Simulation summary

compound; space group; theory; remark; total magnetic moment per atom [Bohr magnetons per atom]
MnMgSe2; R3m; HSE06; not the ground state; 1.25